First-principles data

formula & system & functional & remark & ground-state Bader charge of Ir [e] & net Bader charge of the core-ionized iridium atom, core-hole charge included [e] \\
\hline
clean Ir(111) & surface Ir atom (bonded to 9 Ir, and to C of the adsorbate; 0.2 Å above the adsorbate-free surface's top heavy atom) beside reacted HCHO (split into CHO (on Ir) and H (on Ir)), adsorbate coverage of 0.98 per nm² & r²SCAN on r²SCAN+rVV10 geometries & other products may be lower & 0.04 & -0.12 \\